First-principles data

According to HSE06+D3(BJ), C6H4ClN3 in P-1 (at 1 GPa) has an electron effective mass m* of 3.12 mₑ.
At the r²SCAN level, CuAl3As2Te2 in P-4m2 shows an electron effective mass m* of 0.38 mₑ.
At the GGA-PBEsol level, Na2SnS2Te in Imm2 shows an electron effective mass m* of 0.27 mₑ.
According to rVV10, C4H10Cl2N10Zn in C2/c, no. 15 (under biaxial strain of +3.6% in the (001) plane, other dimensions fixed) (remark: doubtful: two programs disagree under rVV10) has an electron effective mass m* of 3.96 mₑ.
According to TASK, Ag2HfBr5I in I4mm (remark: doubtful) has an electron effective mass m* of 2.36 mₑ.
According to HSE, HgAg2SiSTe3 in Cm, no. 8 has an electron effective mass m* of 0.15 mₑ.
According to r²SCAN+rVV10, SnHf2SSe5 in P3m1, no. 156 (under biaxial strain of +2% in the (0001) plane, other dimensions fixed) has an electron effective mass m* of 0.47 mₑ.
According to GGA-PBEsol, Cd3MgTe4 in P-4m2, no. 115 has an electron effective mass m* of 0.09 mₑ.